{"formula": "Ag₂RhF₅", "sg": "Cmcm", "xc": "r2SCAN shifted to the HSE06 gap", "n(0)": 1.77, "ε_∞": 3.13, "real refractive index (589 nm)": 1.84, "long-wavelength birefringence": 0.042, "refractive-index anisotropy at 589 nm": 0.118, "photon energy at which the direct absorption coefficient reaches 1 μm⁻¹ [eV]": 2.82}
{"formula": "LaNiB₃O₇", "sg": "Cmme", "xc": "r2SCAN+U shifted to the HSE06 gap", "n(0)": 1.85, "ε_∞": 3.43, "real refractive index (589 nm)": 1.87, "long-wavelength birefringence": 0.025, "refractive-index anisotropy at 589 nm": 0.027, "Abbe no.": 58}
{"formula": "BaLaAgTe3", "sg": "Cmcm", "xc": "r2SCAN+rVV10 shifted to the HSE06 gap", "n(0)": 2.78, "ε_∞": 7.70, "real refractive index (589 nm)": 3.19, "long-wavelength birefringence": 0.048, "refractive-index anisotropy at 589 nm": 0.043, "photon energy at which the direct absorption coefficient reaches 1 μm⁻¹ [eV]": 2.09}
{"formula": "C13H15NO4", "sg": "P-1", "xc": "r2SCAN+rVV10 shifted to the HSE06 gap", "n(0)": 1.74, "ε_∞": 3.02, "real refractive index (589 nm)": 1.79, "long-wavelength birefringence": 0.348, "refractive-index anisotropy at 589 nm": 0.409, "Abbe no.": 18}
{"formula": "MnGe₃Cl₈", "sg": "P1", "xc": "r2SCAN+U+rVV10 shifted to the HSE06 gap", "n(0)": 2.02, "ε_∞": 4.07, "real refractive index (589 nm)": 2.09, "long-wavelength birefringence": 0.043, "refractive-index anisotropy at 589 nm": 0.050, "Abbe no.": 19}
{"formula": "BaSb₂Xe₅F₂₂", "sg": "Fmmm", "xc": "r2SCAN shifted to the HSE06 gap", "n(0)": 1.56, "ε_∞": 2.43, "real refractive index (589 nm)": 1.58, "long-wavelength birefringence": 0.200, "refractive-index anisotropy at 589 nm": 0.217, "Abbe no.": 42}
{"formula": "Rb₂HfSb₂O₆", "sg": "C2/m", "xc": "r2SCAN+rVV10 shifted to the HSE06 gap", "n(0)": 1.86, "ε_∞": 3.45, "real refractive index (589 nm)": 1.91, "long-wavelength birefringence": 0.091, "refractive-index anisotropy at 589 nm": 0.107, "Abbe no.": 24}
{"formula": "Li₂PbMgCl₆", "sg": "R3", "xc": "r2SCAN shifted to the HSE06 gap+SOC", "n(0)": 1.86, "ε_∞": 3.47, "real refractive index (589 nm)": 1.91, "long-wavelength birefringence": 0.021, "refractive-index anisotropy at 589 nm": 0.023, "Abbe no.": 24}